formula  symmetry  case  method  remark  result
wurtzite CdS  -  titanium substitutional on cadmium  HSE  this method missed its lab check on levels  free-to-bound emission linewidth at room temperature (electron capture in charge state +2) 0.42 eV
bare C54-phase TiSi2(001)  -  surface Ti atom (bonded to 8 Si, and to F of the adsorbate; 0.1 Å above the adsorbate-free surface's top heavy atom) beside intact adsorbed MoF6, surface coverage 0.64 nm⁻²  RPBE ΔSCF on r2SCAN+rVV10 geometries  its lab check passed, but had no case like this; the thin slab distorts; the surface is metastable, as it has a lower form; partly dissociated, with a bond stretched by over 18%; at best metastable, as a reacted form is lower; a bond of the surface opens  ΔBE(Ti 2p3/2) vs. the substrate peak 0.80 eV
bare RuAl(110)  -  C atom (bonded to 3 H and Si; one of 4 alike) of intact adsorbed SiMe4, coverage 1.00 per nm²  PBEsol ΔSCF on r2SCAN+rVV10 geometries  not checked against measurements; the hole is probably overscreened in this small cell; a charge-transfer final state, so the main line may lie higher  core-level C 1s binding-energy shift (relative to C bonded to 3 H and Si in gaseous SiMe4, after adding the adsorbate-free surface's work function) -0.16 eV
monoclinic HfO2  P21/c  Mo on Hf's site, net spin 0 μB at charge +2 and 1 μB at charge +1  r²SCAN  such values missed their lab check  E(q = +2, R_eq of q = +1) − E(q = +2, R_eq of q = +2) 0.80 eV; dimensionless Huang–Rhys coupling constant S for the defect relaxing in charge state +2 from its charge +1 geometry 16; effective mode energy in charge state +2, one-dimensional +2/+1 configuration coordinate 41 meV; E(q = +1, R_eq of q = +2) − E(q = +1, R_eq of q = +1) 0.87 eV; dimensionless Huang–Rhys coupling constant S for the defect relaxing in charge state +1 from its charge +2 geometry 17; effective mode energy in charge state +1, one-dimensional +2/+1 configuration coordinate 42 meV
Si(OH)F-Si bond cleavage on model Si(100) (edge of a Si10 cage, H caps, etching species: HF, solvent: water)  -  3 additional explicit water molecules, 1 M etchant, associative mechanism  ωB97M-V/SMD//B3LYP-D4  this method missed its lab check; in ωB97M-V/SMD it lies below a neighboring minimum, so is no barrier from that side  ΔG(TS3, 2 H transfers) vs. separated reactants at 25 °C 40.4 kJ mol⁻¹
5-monolayer-thick MoS2 film stacked AbA/BcB/AbA/BaB/AcA from bottom to top  -  sites labeled bottom to top, uppercase for anions and lowercase for cations  HSE06 on r2SCAN+rVV10 geometries  not checked against measurements  site-averaged electrostatic potential difference φ_2 − φ_1 (layers indexed bottom to top) -42.5 mV; site-averaged electrostatic potential difference φ_3 − φ_2 (layers indexed bottom to top) 50.0 mV; site-averaged electrostatic potential difference φ_4 − φ_3 (layers indexed bottom to top) -0.2 mV; site-averaged electrostatic potential difference φ_5 − φ_4 (layers indexed bottom to top) -56.2 mV
CH2CHCCH* → CH2CHCC* + H* step on the Si-terminated PtSi(011) slab (axes b < a < c)  -  -  harmonic transition-state theory on r2SCAN+rVV10//rev-vdW-DF2  the same calculation in rev-vdW-DF2 missed its lab check on barriers; the surface itself rearranges  log10 of the reverse rate constant in s⁻¹ at 300 °C, per site at unit coverages 0.8
amorphous SiO2 surface bearing 4.1 OH groups per nm²  -  reaction Mo(CO)6 → Mo(CO)5* + CO at a full inhibitor layer of 2,2,6,6-tetramethyl-3,5-heptanedione (enol) (bound by Hthd + OH* → C11H19O2* + H2O; 1.4 per nm²), less one molecule per cell,, surface cell area 1.45 nm²  ωB97M-V//r2SCAN+rVV10  not checked against measurements; one patch of a glass that a learned potential made; the slab has a lower form  energy change of reaction from isolated reactants to adsorbed products -0.13 eV; ΔE_r for non-interacting reactants going to non-interacting products 0.16 eV
rock salt GaN with Zn on 8.33% of the cation sites and Si on 8.33% of the cation sites  -  stress-free, one quasi-random Ga40Zn4Si4N48 cell  GGA-PBEsol  the same calculation in HSE06 missed its lab check  theoretical bandgap (counting any defect levels) 0.58 eV
amorphous indium gallium zinc oxide with an atomic ratio of In:Ga:Zn = 3:1:2  -  O atom (bonded to 4 In; 3.08 Å from the defect) at interstitial H (charge -1; as H on metal; nearest metals Zn at 1.8 Å, In at 1.9 Å, Zn at 2.5 Å, In at 2.7 Å and Ga at 3.3 Å)  r²SCAN  such values missed their lab check; a learned potential made the glass; usually not the lowest form at this charge; includes a lasting rearrangement of the glass; the sign means little, as η is near 1  ¹⁷O QCC (C_Q) 2.62 MHz; quadrupole asymmetry parameter η 0.94
C  Fd-3m  γ-line for a rigid shift of 1/2[1-10] on the (111) plane, shuffle-type slip, 10×10²⁰ e⁻/cm³ of free carriers  HSE06 on r2SCAN geometries  not checked against measurements; an electronic state is unsure  unstable SFE with both in-plane and out-of-plane relaxation 8526 mJ/m²
GeAsSe  Pnna  phosphorus substitutional on selenium  DD-RSH-CAM  this method missed its lab check  maximum stable charge state 1 e; lowest stable charge state q -1 e